Calculated properties

According to RPBE, rock-salt InN ((001) in-plane biaxial strain of +1.6%) has a lowest optical phonon at the zone centre (negative if imaginary) of 163.0 cm⁻¹. At the SevenNet-0 (machine-learned potential) level, tetragonal Ge2HfTiO6 (#107) shows a lowest optical phonon at the zone centre (negative if imaginary) of -177.6 cm⁻¹. At the PET-OMat-S+D3(BJ) (machine-learned potential) level, tetragonal SiS2 (#122) (keeping the GeS2 lattice) (remark: doubtful: it relaxed to a cell whose proportions differ from the given one's by over 8%) shows a lowest optical phonon at the zone centre (negative if imaginary) of 114.7 cm⁻¹. According to GGA-PBEsol, MoP (P-6m2) (-3% uniaxial strain along [11-20], other dimensions held) has a lowest optical phonon at the zone centre (negative if imaginary) of 424.5 cm⁻¹. According to CHGNet 0.3.0 (machine-learned potential), B2 CoAl (Pm-3m) (-1% biaxial strain in the (001) plane) has a lowest optical phonon at the zone centre (negative if imaginary) of 217.8 cm⁻¹. At the MACE-MPA-0+D3(BJ) (machine-learned potential) level, zinc-blende HgTe (uniaxial [001] strain of +2.4%) shows a lowest optical phonon at the zone centre (negative if imaginary) of 103.7 cm⁻¹. According to PBE+D3(BJ), trigonal Te (P3121) (at 4 GPa) has a lowest optical phonon at the zone centre (negative if imaginary) of 80.06 cm⁻¹. According to r2SCAN+rVV10, graphite (C) (#194) ((0001) in-plane biaxial strain of +1%) has a lowest optical phonon at the zone centre (negative if imaginary) of 46.38 cm⁻¹. According to rSCAN, strontiofluorite (SrF2) ((110) in-plane biaxial strain of +2%) (remark: doubtful) has a lowest optical phonon at the zone centre (negative if imaginary) of 201.3 cm⁻¹. At the MACE-MPA-0 (machine-learned potential) level, tetragonal magnesium cadmium zinc oxide (Mg2CdZnO4) (#123) shows a lowest optical phonon at the zone centre (negative if imaginary) of 100.4 cm⁻¹. According to GGA-PBEsol, cubic intermetallic TiLi2Al (#225) has a lowest optical phonon at the zone centre (negative if imaginary) of 240.3 cm⁻¹. According to GGA-PBEsol, trigonal La2O2Se (#164) ((0001) in-plane biaxial strain of -3%) has a lowest optical phonon at the zone centre (negative if imaginary) of 105.9 cm⁻¹.